Compound  Symmetry  Case  Functional  Remark  Result  experiment
Ti6Ga2C  P4/mmm  +1% [001] uniaxial strain  r2SCAN  -  a-axis lattice constant 4.116 Å; lattice parameter c 8.059 Å; crystal density 5.335 g/cm^3; mean nearest-neighbour (NN) spacing 2.419 Å; shortest C–neighbor distance in the first coordination shell 2.058 Å; longest center-to-vertex distance in the C coordination polyhedron 2.123 Å  -
Cs2SiF6  Fm-3m  -  HSE06  -  a-axis lattice constant 8.991 Å; crystal density 3.727 g/cm^3; mean nearest-neighbour (NN) spacing 2.040 Å  a = 8.88 Å (K2PtCl6 type)
HgGeF6  R-3  -  PBEsol  -  a-axis lattice constant 5.193 Å; lattice parameter c 14.19 Å; crystal density 5.822 g/cm^3; mean nearest-neighbour (NN) spacing 1.877 Å  -
TiMoS2Te2  P3m1  -  r2SCAN+D3(BJ)  -  a-axis lattice constant 3.438 Å; lattice parameter c 13.07 Å; crystal density 5.751 g/cm^3; mean nearest-neighbour (NN) spacing 2.527 Å  -
anatase-type ZrO2  I41/amd  -1.2% biaxial strain in the (110) plane  r2SCAN  -  a-axis lattice constant 4.021 Å; lattice parameter c 10.58 Å; crystal density 4.784 g/cm^3; mean nearest-neighbour (NN) spacing 2.073 Å; shortest O–neighbor distance in the first coordination shell 2.073 Å; longest center-to-vertex distance in the O coordination polyhedron 2.143 Å  unstrained ZrO2 (baddeleyite, P21/c): density 5.69 g/cm³ (specific gravity of pigment)
ordered Cd0.5Zn0.5S  P-4m2  +1.6% [001] uniaxial strain  r2SCAN  -  a-axis lattice constant 3.930 Å; lattice parameter c 5.801 Å; crystal density 4.484 g/cm^3; mean nearest-neighbour (NN) spacing 2.400 Å; shortest Zn–neighbor distance in the first coordination shell 2.355 Å; longest center-to-vertex distance in the Zn coordination polyhedron 2.355 Å  -
CsRbCaCl4  I4mm  (001) plane strained biaxially by +1.2%  r2SCAN  -  a-axis lattice constant 5.417 Å; lattice parameter c 16.85 Å; crystal density 2.689 g/cm^3; mean nearest-neighbour (NN) spacing 2.884 Å; shortest Rb–neighbor distance in the first coordination shell 3.323 Å; longest center-to-vertex distance in the Rb coordination polyhedron 3.843 Å  -
A15 Nb3Sn  Pm-3n  -2% uniaxial strain along [111]  r2SCAN  -  a-axis lattice constant 5.302 Å; crystal density 8.858 g/cm^3; mean nearest-neighbour (NN) spacing 2.729 Å; shortest Nb–neighbor distance in the first coordination shell 2.653 Å; longest center-to-vertex distance in the Nb coordination polyhedron 3.354 Å; mean transverse normal strain 0.940 %  unstrained Nb3Sn (Pm-3n): density 8.92 g/cm³; unstrained Nb3Sn (beta-W type, Pm-3n): a = 5.29 Å (75.1 at.% Nb)
ordered W0.5Mo0.5S2  P-6m2  -2% [11-20] uniaxial strain  r2SCAN+D3(BJ)  -  a-axis lattice constant 3.164 Å; lattice parameter c 12.39 Å; crystal density 6.385 g/cm^3; mean nearest-neighbour (NN) spacing 2.392 Å; shortest S–neighbor distance in the first coordination shell 2.389 Å; longest center-to-vertex distance in the S coordination polyhedron 2.411 Å  -
Y3Sb2Se  C2/m  -  r2SCAN  -  a-axis lattice constant 7.438 Å; b 12.87 Å; lattice parameter c 4.288 Å; crystal density 5.833 g/cm^3; mean nearest-neighbour (NN) spacing 3.016 Å; average bond length from Sb to its 6 closest atoms 3.049 Å  -
ordered Sc0.5In0.125Al0.375N  R3m  -  r2SCAN  -  a-axis lattice constant 3.080 Å; lattice parameter c 60.55 Å; crystal density 4.884 g/cm^3; mean nearest-neighbour (NN) spacing 2.161 Å  -
BeZnSeTe  Pmm2  +1% [001] uniaxial strain  r2SCAN  -  a-axis lattice constant 3.965 Å; b 3.997 Å; lattice parameter c 5.741 Å; crystal density 5.128 g/cm^3; mean nearest-neighbour (NN) spacing 2.388 Å; shortest Zn–neighbor distance in the first coordination shell 2.467 Å  -
Ga2AlSb3  Pmm2  -  r2SCAN  -  a-axis lattice constant 4.350 Å; b 13.05 Å; lattice parameter c 6.144 Å; crystal density 5.065 g/cm^3; mean nearest-neighbour (NN) spacing 2.659 Å  -
Cs2K2OI2  I4/mmm  -  r2SCAN  -  a-axis lattice constant 5.497 Å; lattice parameter c 18.76 Å; crystal density 3.596 g/cm^3; mean nearest-neighbour (NN) spacing 3.023 Å; average bond length from K to its 2 closest atoms 2.749 Å  -
MgFeO2  P4/mmm  -  r2SCAN  doubtful: the run may have ended in a false, metastable or unconverged electronic or spin state  a-axis lattice constant 2.987 Å; lattice parameter c 4.288 Å  -
AuInSe2  C2  -  PBEsol  -  a-axis lattice constant 6.125 Å; b 6.028 Å; crystal density 7.637 g/cm^3; mean nearest-neighbour (NN) spacing 2.489 Å; lattice parameter β (conventional cell) 91.12 deg  -
Cu2CdSiS2Te2  C2  -1% uniaxial strain along [001]  HSE06  -  a-axis lattice constant 12.38 Å; b 5.844 Å; lattice parameter c 5.751 Å; crystal density 5.191 g/cm^3; mean nearest-neighbour (NN) spacing 2.347 Å; shortest Si–neighbor distance in the first coordination shell 2.161 Å  -
GaAl2Sb3  P3m1  under 6 GPa pressure  r2SCAN  -  a-axis lattice constant 4.234 Å; lattice parameter c 10.37 Å; crystal density 5.044 g/cm^3; mean nearest-neighbour (NN) spacing 2.589 Å; shortest Al–neighbor distance in the first coordination shell 2.593 Å; longest center-to-vertex distance in the Al coordination polyhedron 2.601 Å  -
ordered Cd0.5Hg0.5S0.5Te0.5  Pmm2  -  r2SCAN  -  a-axis lattice constant 4.436 Å; b 4.439 Å; lattice parameter c 12.25 Å; crystal density 6.506 g/cm^3; mean nearest-neighbour (NN) spacing 2.670 Å; shortest Cd–neighbor distance in the first coordination shell 2.570 Å  -
FeRu3Ga12  Amm2  -  HSE06  -  a-axis lattice constant 6.645 Å; b 9.035 Å; lattice parameter c 9.062 Å; crystal density 7.298 g/cm^3; mean nearest-neighbour (NN) spacing 2.416 Å; shortest Ru–neighbor distance in the first coordination shell 2.406 Å  -
TiNbSiGe  Pmm2  -  PBEsol  -  a-axis lattice constant 3.587 Å; b 3.786 Å; lattice parameter c 4.556 Å; crystal density 6.480 g/cm^3; mean nearest-neighbour (NN) spacing 2.610 Å  -
MgInBr2Cl  P4/mmm  +2% [110] uniaxial strain  HSE06  -  a-axis lattice constant 5.404 Å; lattice parameter c 4.869 Å; crystal density 3.907 g/cm^3; mean nearest-neighbour (NN) spacing 2.782 Å; shortest Cl–neighbor distance in the first coordination shell 2.434 Å; longest center-to-vertex distance in the Cl coordination polyhedron 2.434 Å  -
PoCl  C2/m  (001) plane strained biaxially by +2.25%  r2SCAN+D3(BJ)  -  a-axis lattice constant 14.01 Å; b 4.342 Å; lattice parameter c 10.23 Å; crystal density 6.362 g/cm^3; mean nearest-neighbour (NN) spacing 2.755 Å; shortest Po–neighbor distance in the first coordination shell 2.557 Å  -
Ta3In  P4/mmm  +1.6% [001] uniaxial strain  r2SCAN  -  a-axis lattice constant 3.416 Å; lattice parameter c 6.455 Å; crystal density 14.50 g/cm^3; mean nearest-neighbour (NN) spacing 2.868 Å; shortest In–neighbor distance in the first coordination shell 2.986 Å; longest center-to-vertex distance in the In coordination polyhedron 3.416 Å  -